{"compound": "TiMoN2", "space_group": "P-3m1", "method": "DFT-r2SCAN", "N(E) within ~0.2 eV of EF [states/eV per atom]": 0.271, "mean magnitude of the group velocity on the Fermi surface [10⁵ m/s]": 3.784}
{"compound": "monoclinic TiWGe2Si2 (100)", "space_group": "C2", "system": "slab thickness = 6.2 Å", "method": "DFT-r2SCAN", "N(E) within ~0.2 eV of EF [states/eV per atom]": 0.644}
{"compound": "tetragonal zirconium tungsten telluride (ZrWTe8)", "space_group": "P422", "system": "(110) facet, slab thickness = 18.3 Å", "method": "DFT-PBE", "N(E) within ~0.2 eV of EF [states/eV per atom]": 0.331}
{"compound": "C54 TiGe2 (100)", "system": "slab thickness = 6.2 Å", "method": "MS2", "N(E) within ~0.2 eV of EF [states/eV per atom]": 0.766}
{"compound": "tetragonal Cu-Au-Sn compound CuAuSn (001)", "space_group": "I4/mmm", "system": "slab thickness = 13.0 Å", "method": "DFT-PBEsol", "N(E) within ~0.2 eV of EF [states/eV per atom]": 0.336}
{"compound": "Ta-Ga-Al compound TaGa2Al", "system": "(100) film, thickness ≈ 8 Å, In substituted for the outermost Al", "method": "DFT-PBE", "N(E) within ~0.2 eV of EF [states/eV per atom]": 0.536}
{"compound": "cubic Ba-Sr compound Ba3Sr (110)", "space_group": "Fm-3m", "system": "slab thickness = 13.7 Å", "method": "DFT-PBE", "N(E) within ~0.2 eV of EF [states/eV per atom]": 1.401}
{"compound": "cubic molybdenum germanide (MoGe)", "space_group": "P2_13", "method": "DFT-PBE", "N(E) within ~0.2 eV of EF [states/eV per atom]": 0.759}
{"compound": "tetragonal Fe2NiNO (110)", "space_group": "I4mm", "system": "slab thickness = 7.9 Å", "method": "DFT-PBE", "remark": "doubtful", "N(E) within ~0.2 eV of EF [states/eV per atom]": 0.849}
{"compound": "hexagonal Co-Cu-Sn compound CoCuSn (11-20)", "space_group": "P6_3/mmc", "system": "slab thickness = 4.2 Å", "method": "DFT-PBEsol", "N(E) within ~0.2 eV of EF [states/eV per atom]": 1.257}
{"compound": "anti-rutile Ti2N (100)", "system": "slab thickness = 14.9 Å", "method": "DFT-r2SCAN", "N(E) within ~0.2 eV of EF [states/eV per atom]": 0.707}
{"compound": "L12 Fe3Ni", "method": "DFT-PBEsol", "N(E) within ~0.2 eV of EF [states/eV per atom]": 1.409, "mean magnitude of the group velocity on the Fermi surface [10⁵ m/s]": 2.495, "near-EF spin polarization [%]": 11.76, "highest spin moment of any atom [μ_B]": 1.924}
{"compound": "corundum-type V2O3 (0001)", "system": "slab thickness = 4.8 Å", "method": "AM05", "N(E) within ~0.2 eV of EF [states/eV per atom]": 0.685, "near-EF spin polarization [%]": 86.12, "highest spin moment of any atom [μ_B]": 2.166}
{"compound": "beryllium iron nickel silicide (BeFeNiSi)", "system": "(110) film, thickness ≈ 8 Å", "method": "DFT-PBEsol", "remark": "doubtful: a missing or small moment may come from starting with too little spin, or none", "N(E) within ~0.2 eV of EF [states/eV per atom]": 0.693}
{"compound": "vanadium oxide (VO2)", "system": "(100) film, thickness ≈ 11 Å", "method": "DFT-PBEsol", "N(E) within ~0.2 eV of EF [states/eV per atom]": 0.472, "near-EF spin polarization [%]": 81.77, "highest spin moment of any atom [μ_B]": 0.912}
{"compound": "tetragonal Co-Ni-Al compound CoNiAl2 (110)", "space_group": "P4/mmm", "system": "slab thickness = 8.2 Å", "method": "DFT-PBE", "N(E) within ~0.2 eV of EF [states/eV per atom]": 0.537, "near-EF spin polarization [%]": 8.21, "highest spin moment of any atom [μ_B]": 0.367}